{"formula": "Ag", "sg": "Fm-3m, No. 225", "case": "Sn replacing Ag at the peak of the γ-surface path for a 1/6[11-2] displacement on (111)", "xc": "DFT-r2SCAN", "remark": "not checked against measurements", "segregation energy at the site closest to the fault plane (negative = bound) [eV]": -0.044, "change in fault energy per 1% of sites, estimated for a dilute random solid solution [mJ/m²]": -0.9}